Computed values

r²SCAN+U run on CsCoF₃ (No. 12) finished: G-modulus = 22.0 GPa, Young's modulus = 57.2 GPa, Poisson's coefficient ν = 0.30, ρ = 4.96 g/cc, bulk modulus (K) = 47.6 GPa, universal anisotropy index A^U = 0.17
r2SCAN meta-GGA run on Sc₂Se₃ (No. 71) finished: G-modulus = 35.1 GPa, Young's modulus = 86.0 GPa, Poisson's coefficient ν = 0.22, ρ = 4.43 g/cc, bulk modulus (K) = 49.4 GPa, universal anisotropy index A^U = 0.74; vs observed: Sc2Se3 (Sc2S3 type, orthorhombic, Fddd): density = 4.55 g/cm³ (298 K)
r2SCAN meta-GGA run on LaSc₅Ag₄ (No. 123) finished: G-modulus = 31.7 GPa, Young's modulus = 81.8 GPa, Poisson's coefficient ν = 0.29, ρ = 5.97 g/cc, bulk modulus (K) = 65.3 GPa, universal anisotropy index A^U = 0.39
r²SCAN+rVV10 run on C6H14ClNO6 (P21) finished: G-modulus = 7.2 GPa, Young's modulus = 18.6 GPa, Poisson's coefficient ν = 0.29, ρ = 1.59 g/cc, bulk modulus (K) = 14.3 GPa, universal anisotropy index A^U = 0.67
r²SCAN+rVV10 run on Ba₂CaYTe₄ (No. 10) finished: G-modulus = 24.4 GPa, Young's modulus = 61.5 GPa, Poisson's coefficient ν = 0.26, ρ = 5.30 g/cc, bulk modulus (K) = 42.4 GPa, universal anisotropy index A^U = 1.7
r2SCAN meta-GGA run on Mn₄InGaC₂ (No. 187) finished: G-modulus = 88.1 GPa, Young's modulus = 220 GPa, Poisson's coefficient ν = 0.25, ρ = 7.34 g/cc, bulk modulus (K) = 147 GPa, universal anisotropy index A^U = 0.02
r2SCAN meta-GGA run on Cu₄SnP₁₀ (No. 160) finished: G-modulus = 58.9 GPa, Young's modulus = 136 GPa, Poisson's coefficient ν = 0.16, ρ = 4.18 g/cc, bulk modulus (K) = 65.9 GPa, universal anisotropy index A^U = 0.56
r2SCAN meta-GGA run on YbNiIn₂ (No. 63) finished: G-modulus = 34.2 GPa, Young's modulus = 88.8 GPa, Poisson's coefficient ν = 0.30, ρ = 9.24 g/cc, bulk modulus (K) = 73.0 GPa, universal anisotropy index A^U = 0.88
r2SCAN meta-GGA run on FeCr₂Se₄ (No. 12) finished: G-modulus = 40.4 GPa, Young's modulus = 100 GPa, Poisson's coefficient ν = 0.24, ρ = 5.81 g/cc, bulk modulus (K) = 64.3 GPa, universal anisotropy index A^U = 0.37; vs observed: density = 5.71 g/cm³ (monoclinic, NiAs-related, X-ray)
r²SCAN+rVV10 run on YBiOS2 (P4/nmm) finished: G-modulus = 32.2 GPa, Young's modulus = 84.1 GPa, Poisson's coefficient ν = 0.31, ρ = 5.91 g/cc, bulk modulus (K) = 68.9 GPa, universal anisotropy index A^U = 3.5
r2SCAN meta-GGA run on Zr₃Ir₂CuZnGa₂ (No. 38) finished: G-modulus = 48.3 GPa, Young's modulus = 131 GPa, Poisson's coefficient ν = 0.36, ρ = 10.2 g/cc, bulk modulus (K) = 151 GPa, universal anisotropy index A^U = 9.4
r2SCAN meta-GGA run on Ti₂RuSi₂ (No. 127) finished: G-modulus = 108 GPa, Young's modulus = 271 GPa, Poisson's coefficient ν = 0.26, ρ = 5.79 g/cc, bulk modulus (K) = 182 GPa, universal anisotropy index A^U = 0.28
r²SCAN+rVV10 run on Ni2CrTe3 (P21/m) finished: G-modulus = 20.0 GPa, Young's modulus = 50.2 GPa, Poisson's coefficient ν = 0.25, ρ = 6.93 g/cc, bulk modulus (K) = 31.2 GPa, universal anisotropy index A^U = 1.7
r2SCAN meta-GGA run on Ba₃Bi₂ScO₉ (No. 164) finished: G-modulus = 79.6 GPa, Young's modulus = 198 GPa, Poisson's coefficient ν = 0.25, ρ = 7.33 g/cc, bulk modulus (K) = 131 GPa, universal anisotropy index A^U = 0.05
r2SCAN meta-GGA run on Mg3Cu2Zn2P4 (P-3m1) finished: G-modulus = 34.8 GPa, Young's modulus = 92.1 GPa, Poisson's coefficient ν = 0.32, ρ = 4.22 g/cc, bulk modulus (K) = 83.7 GPa, universal anisotropy index A^U = 1.3
r2SCAN meta-GGA run on TaNbCrRu (No. 216) finished: G-modulus = 106 GPa, Young's modulus = 279 GPa, Poisson's coefficient ν = 0.31, ρ = 11.7 g/cc, bulk modulus (K) = 249 GPa, universal anisotropy index A^U = 0.70
r2SCAN meta-GGA run on Y₂PtSe (No. 63) finished: G-modulus = 34.9 GPa, Young's modulus = 92.6 GPa, Poisson's coefficient ν = 0.33, ρ = 8.03 g/cc, bulk modulus (K) = 89.7 GPa, universal anisotropy index A^U = 1.5
r2SCAN meta-GGA run on YAu₂Al₃ (No. 12) finished: G-modulus = 47.9 GPa, Young's modulus = 126 GPa, Poisson's coefficient ν = 0.31, ρ = 8.26 g/cc, bulk modulus (K) = 112 GPa, universal anisotropy index A^U = 0.21
r2SCAN meta-GGA run on Cu2ZrSe3 (C2/m) finished: G-modulus = 24.1 GPa, Young's modulus = 62.7 GPa, Poisson's coefficient ν = 0.30, ρ = 5.93 g/cc, bulk modulus (K) = 48.7 GPa, universal anisotropy index A^U = 0.61
r2SCAN meta-GGA run on Sr5In (C2/m) finished: G-modulus = 9.9 GPa, Young's modulus = 24.2 GPa, Poisson's coefficient ν = 0.22, ρ = 3.15 g/cc, bulk modulus (K) = 14.4 GPa, universal anisotropy index A^U = 1.3
r2SCAN meta-GGA run on LaZn₃Ge (No. 63) finished: G-modulus = 48.8 GPa, Young's modulus = 122 GPa, Poisson's coefficient ν = 0.25, ρ = 7.05 g/cc, bulk modulus (K) = 82.3 GPa, universal anisotropy index A^U = 0.71
r2SCAN meta-GGA run on MgSnF4 (P-1) finished: G-modulus = 32.8 GPa, Young's modulus = 76.2 GPa, Poisson's coefficient ν = 0.16, ρ = 4.54 g/cc, bulk modulus (K) = 35.8 GPa, universal anisotropy index A^U = 0.70
r2SCAN meta-GGA run on CaSn(SO₄)₂ (No. 164) finished: G-modulus = 17.6 GPa, Young's modulus = 48.5 GPa, Poisson's coefficient ν = 0.38, ρ = 3.28 g/cc, bulk modulus (K) = 65.2 GPa, universal anisotropy index A^U = 4.4
r2SCAN meta-GGA run on LiC6 (P6/mmm) finished: G-modulus = 126 GPa, Young's modulus = 299 GPa, Poisson's coefficient ν = 0.19, ρ = 2.22 g/cc, bulk modulus (K) = 65.8 GPa, universal anisotropy index A^U = 26